Computed values

At the DFT (r2SCAN) level, Zn3BeTe4 in No. 121 shows a formation energy per atom of -0.53 eV per atom.
According to DFT-LDA, AgCuCr2SbS6 in No. 5 (remark: doubtful: it includes the strain energy of another functional's geometry) has a formation energy per atom of -0.37 eV per atom.
At the DFT (r2SCAN) level, InPt6Pd2 in No. 44 shows a formation energy per atom of -0.23 eV per atom.
At the PET-OMAD-S (machine-learned potential) level, Au2RbPSe4 in No. 23 shows a formation energy per atom of -0.31 eV per atom.
At the hybrid DFT (HSE06) level, Hf2Sc2N3 in No. 12 (remark: doubtful: it includes the strain energy of another functional's geometry) shows a formation energy per atom of -1.71 eV per atom.
At the DFT (r2SCAN) level, Ta2Nb5V5 in P2/m shows a formation energy per atom of 0.08 eV per atom.
At the r2SCAN+D3(BJ) level, MoW2ZrSe3S5 in No. 6 shows a formation energy per atom of -0.96 eV per atom.
At the DFT (PBEsol) level, Tl2TeCl4IBr in No. 79 shows a formation energy per atom of -0.77 eV per atom.
At the DFT (PBEsol) level, CoCuS2 in No. 166 shows a formation energy per atom of -0.37 eV per atom.
At the DFT (PBEsol) level, Al4CuCo3 in No. 10 shows a formation energy per atom of -0.41 eV per atom.
At the hybrid DFT (HSE06) level, Nb6AlMg2C3 in No. 8 shows a formation energy per atom of -0.49 eV per atom.
At the hybrid DFT (HSE06) level, kyanite (Al2SiO5) (remark: doubtful: it includes the strain energy of another functional's geometry) shows a formation energy per atom of -3.06 eV per atom. In experiments on it, the formation enthalpy is -2596 kJ/mol (kyanite, 298 K, calorimetry).
According to DFT (PBEsol), Sn2SrBa3O8 in No. 38 has a formation energy per atom of -2.49 eV per atom.
According to DFT-LDA, ordered Ga0.5Al0.5Sb in No. 122 (remark: doubtful: it includes the strain energy of another functional's geometry) has a formation energy per atom of -0.17 eV per atom.
According to rVV10, a 2D slab of Bi2Sb2S3Se3 in No. 26 (1-layer-thick film) has a formation energy per atom of -0.22 eV per atom.
At the hybrid DFT (HSE06) level, Ba6PN2 in No. 12 (remark: doubtful: it includes the strain energy of another functional's geometry) shows a formation energy per atom of -0.57 eV per atom.